DFT results

- PdNi6AuIn4 in Pmm2: DFT-PBE longest distance from Pd to its first shell of neighbours 2.596 Å
- ZrSi3C2Ge2 in P3m1: DFT (LDA) density of states within about 0.2 eV of the Fermi level 0.302 states/eV per atom
- Pb3Zr2TiO9 in Pm, ε_biax = +1.6% in the (010) plane, all other strains zero: DFT-r2SCAN mean distance to the nearest neighbour 2.056 Å, shortest distance from Zr to its first shell of neighbours 1.993 Å, longest distance from Zr to its first shell of neighbours 2.333 Å
- tetragonal BiOCl in P4/nmm, +2% uniaxial strain along [001]: HSE06@PBE theoretical smallest direct gap 4.151 eV; vs measured: unstrained BiOCl (P4/nmm): smallest direct gap 3.5 eV (298 K, optical absorption)
- MoSeTe in P-6m2, +1.5% biaxial strain in the (0001) plane: PBE+D3(BJ) hole mass (harmonic mean over directions) 0.943 m_e, energy relative to the unstrained cell 5.263 meV/atom, mean in-plane stress, positive in tension 2.688 GPa
- MnZnS2 in Cm, biaxial ε_∥ = -1%, (010) plane: DFT-r2SCAN largest spin moment on one atom 4.107 μB
- Fe2CoPdNi4 in Pmmm, uniaxially strained by -0.75% along [010]: PET-OMat-S (machine-learned potential) energy relative to the unstrained cell 0.305 meV/atom, uniaxial stress, positive in tension -1.134 GPa
- ordered Pd2Ge0.5Sn0.5 in P-6m2: PBE+rVV10L density of states within about 0.2 eV of the Fermi level 0.463 states/eV per atom